compound	symmetry	system	functional	remark	result
alpha-Al2O3	R-3c	Ge on Al's site next to Zr on Al's site, in its lowest form at each charge	HSE06 hybrid DFT	not checked against measurements	relaxation volume for q = -1, E_F at the VBM 23.8 Å³; relaxation volume for q = -1, E_F at the CBM 15.6 Å³
4H-SiC	-	C(i)-Ti(Si), ground-state configuration in each charge state	DD-r2SCAN	not checked against measurements	relaxation volume for q = -1, E_F at the VBM 17.3 Å³; relaxation volume for q = -1, E_F at the CBM 16.8 Å³; slope of defect formation energy vs. (001) biaxial tensile strain, charge state -1, Fermi level at VBM -591 meV/%; lowest slope of formation energy vs. tensile strain among defect orientations, uniaxial stress along [100], charge -1, Fermi level at the valence band maximum -301 meV/%; max. dE_f/dε over orientations (uniaxial stress ∥ [100], tensile ε > 0, q = -1, E_F = E_VBM) -105 meV/%
wurtzite AlN	P63mc, No. 186	Ti(Al)-Si(Al), ground-state configuration in each charge state	HSE06 hybrid DFT	not checked against measurements	relaxation volume for q = -1, E_F at the VBM 5.4 Å³; relaxation volume for q = -1, E_F at the CBM -1.6 Å³; slope of defect formation energy vs. (001) biaxial tensile strain, charge state -1, Fermi level at VBM -274 meV/%; lowest slope of formation energy vs. tensile strain among defect orientations, uniaxial stress along [100], charge -1, Fermi level at the valence band maximum -111 meV/%; max. dE_f/dε over orientations (uniaxial stress ∥ [100], tensile ε > 0, q = -1, E_F = E_VBM) -80 meV/%
ZrHfO4	Pc, No. 7	Si(Hf)-Si(Hf), ordered alloy, lowest-energy configuration for each charge state	HSE06 hybrid DFT	not checked against measurements	relaxation volume in charge state 0 -8.6 Å³; strain derivative of the formation energy in charge state 0 under tensile biaxial strain in the (001) plane -9 meV/%; strain derivative of the defect formation energy under uniaxial tension along [100], charge state 0 -119 meV/%
diamond cubic Si	-	Na(i)-Pt(Si), ground-state configuration in each charge state	HSE06 hybrid DFT	the spin is unsure	relaxation volume in charge state 0 12.7 Å³; lower bound over defect orientations of the formation energy change per unit tensile biaxial strain in the (001) plane, defect charge 0 -215 meV/%; upper bound over defect orientations of the formation energy change per unit tensile biaxial strain in the (001) plane, defect charge 0 -39 meV/%; strain derivative of the defect formation energy for uniaxial stress along [110] (tensile strain positive), charge state 0, minimum over defect orientations -134 meV/%; highest slope of formation energy vs. tensile strain among defect orientations, uniaxial stress along [110], charge 0 -18 meV/%
wurtzite GaN	-	Li(i)-Cd(Ga), ground-state configuration in each charge state	DD-r2SCAN	not checked against measurements	relaxation volume in charge state 0 12.4 Å³; strain derivative of the formation energy in charge state 0 under tensile biaxial strain in the (001) plane -236 meV/%; strain derivative of the defect formation energy for uniaxial stress along [100] (tensile strain positive), charge state 0, minimum over defect orientations -83 meV/%; highest slope of formation energy vs. tensile strain among defect orientations, uniaxial stress along [100], charge 0 -73 meV/%
monoclinic HfO2	P21/c, No. 14	H(i)-Sr(Hf), ground-state configuration in each charge state	DD-r2SCAN	the pair may not be bound; not checked against measurements	relaxation volume for q = -3, E_F at the VBM 19.3 Å³; relaxation volume for q = -3, E_F at the CBM 15.6 Å³; slope of defect formation energy vs. (001) biaxial tensile strain, charge state -3, Fermi level at VBM -304 meV/%; first derivative of the defect formation energy with respect to tensile strain, [100] uniaxial stress, q = -3, Fermi level pinned at the top of the valence band -203 meV/%